Calculated properties

Mg3Zn2S5 (I-4m2) by DFT (PBEsol) (remark: doubtful: two programs disagree under PBEsol) → lowest zone-center optical phonon frequency (negative if imaginary) 53.26 cm⁻¹, refractive index difference ne − no -0.036